First-principles data

| Crystal | Space group | Theory | Result |
|---|---|---|---|
| Ta4W3 | #139 | LDA | N(E) within ~0.2 eV of EF 0.837 states/eV per atom |
| Hf2Si | I4/mcm | PET-MAD-S 1.6 (machine-learned potential) | V/N 18.6 A^3/atom |